## a Ga dangling bond (backed by three As) near the interface of HfO2 on GaAs(110), 1.0 Å into the GaAs from interface 2, the lower (110) face of GaAs against HfO2, total charge 0, reaction: Ga• + H2O → Ga-OH + H
HISS results
remark: one path at one site in one model; the dangling bond's spin starts on another atom; the released atom ends up bonded, not free; not checked against measurements
transition-state energy, ETS, with the bare neutral dangling bond and H2O in the gas phase as the energy zero: 0.71 eV
EFS relative to neutral DB + H2O(g): -0.42 eV

## near-interface As dangling bond in Al2O3/In0.5Ga0.5As(110) with two As-Ga back bonds and one As-In back bond, 1.0 Å into the In0.5Ga0.5As from interface 1, the upper (110) face of In0.5Ga0.5As against Al2O3, total charge 0, reaction: As• + H2O → As-OH + H
r²SCAN+rVV10 results
remark: one path at one site in one model; the released atom ends up bonded, not free; an end point may not be fully relaxed; more than one step, with one saddle converged; not checked against measurements
transition-state energy, ETS, with the bare neutral dangling bond and H2O in the gas phase as the energy zero: 0.99 eV